{"formula": "baddeleyite-type HfO2", "case": "F_O-Y_Hf, charge 0, on the O site with 3 Hf at 2.04 to 2.14 Å, atom: F with 2 Hf at 2.11 to 2.24 Å, 1 Y at 2.24 Å and 3 O at 2.48 to 2.72 Å, part of the defect", "xc": "DFT (r2SCAN)", "F Bader charge q (ground state) [e]": -0.79}
{"formula": "wurtzite BeO", "sg": "P6_3mc", "case": "F_O-V_O, charge -1, atom: F with 3 Be at 1.62 to 1.75 Å, part of the defect", "xc": "DFT (r2SCAN)", "remark": "leaves out electrons in basins with no nucleus", "F Bader charge q (ground state) [e]": -0.97}
{"formula": "tetragonal RuO2", "sg": "P4_2/mnm", "case": "diffusion of interstitial F, at the highest-energy transition state for diffusion along [001], F coordinated by 2 Ru and 6 O", "xc": "DFT (r2SCAN)", "remark": "run without spin, though r2SCAN would give the crystal moments", "net Bader charge of fluorine [e]": -0.60, "QTAIM atomic basin volume of F [Å³]": 8.3}
{"formula": "bare TiN(100) surface", "case": "F atom (in F4W; bonded to W, and to Ti of the surface; one of 4 alike) of the adsorbed product of the step WF5* → WF4* + F* (earlier: WF6 dissociates at its bond to F), at a coverage of 0.86/nm²", "xc": "r2SCAN on r2SCAN+rVV10 geometries", "remark": "the product may have lower forms", "ground-state QTAIM charge of F [e]": -0.73, "atoms-in-molecules (AIM) charge on F with the core vacancy present and its charge counted [e]": -0.03, "core-hole-induced increase in the adsorbate's Bader electron count (overestimates CT)": 0.65, "spread of initial-state F 1s binding-energy shifts over like sites (maximum minus minimum) [eV]": 0.38}
{"formula": "Ru(0001) slab with an ordered (2×2) overlayer of O adatoms in threefold hcp positions (¼ monolayer)", "case": "F atom (in F5W; bonded to W; F-W 1.87 Å) of the adsorbed product of the step WF6 → WF5* + F*, at a coverage of 0.99/nm²", "xc": "r2SCAN on r2SCAN+rVV10 geometries", "remark": "the product may have lower forms", "ground-state QTAIM charge of F [e]": -0.61, "atoms-in-molecules (AIM) charge on F with the core vacancy present and its charge counted [e]": 0.04, "core-hole-induced increase in the adsorbate's Bader electron count (overestimates CT)": 0.76}
{"formula": "monoclinic HfO2(001) slab confined between the (001) faces of two Ti3AlC electrodes", "case": "added F atom (bonded to 1 Al at 1.90 Å and 4 Ti at 2.13 to 2.17 Å; 4.1 Å into the electrode from the electrode's outer plane) at interstitial F (4.1 Å into the electrode from the electrode's outer plane) in a stack", "xc": "DFT (r2SCAN)", "remark": "one small model of the interface; the stack's own moments are left out", "ground-state QTAIM charge of F [e]": -0.99}
{"formula": "bare hexagonal La2O3(0001)", "case": "F atom (in F4S; bonded to S; F-S 1.63 Å) of reacted SF6 (split into F4S (on La) and 2 × F (on La)), coverage 0.83 per nm²", "xc": "r2SCAN on r2SCAN+rVV10 geometries", "remark": "other products may be lower", "ground-state QTAIM charge of F [e]": -0.66}
{"formula": "clean β-Ga2O3(010) surface", "case": "F atom (in C4F5; bonded to C; F-C 1.39 Å; one of 4 alike) of reacted hexafluorobutadiene (split into F (on Ga) and C4F5 (on Ga and O)), at a coverage of 0.73/nm²", "xc": "r2SCAN on r2SCAN+rVV10 geometries", "remark": "the surface is metastable, as it has a lower form; other products may be lower", "ground-state QTAIM charge of F [e]": -0.66, "atoms-in-molecules (AIM) charge on F with the core vacancy present and its charge counted [e]": 0.06, "core-hole-induced increase in the adsorbate's Bader electron count (overestimates CT)": 0.36, "spread of initial-state F 1s binding-energy shifts over like sites (maximum minus minimum) [eV]": 0.23}
{"formula": "bare rutile-phase SnO2 (110) substrate", "case": "F atom (in C5HF6O2; bonded to C; one of 6 alike) of reacted hexafluoroacetylacetone (enol) (split into C5HF6O2 (on Sn) and H (on O)), at a coverage of 0.78/nm²", "xc": "r2SCAN on r2SCAN+rVV10 geometries", "remark": "other products may be lower", "ground-state QTAIM charge of F [e]": -0.65, "atoms-in-molecules (AIM) charge on F with the core vacancy present and its charge counted [e]": 0.07, "core-hole-induced increase in the adsorbate's Bader electron count (overestimates CT)": 0.13, "spread of initial-state F 1s binding-energy shifts over like sites (maximum minus minimum) [eV]": 0.15}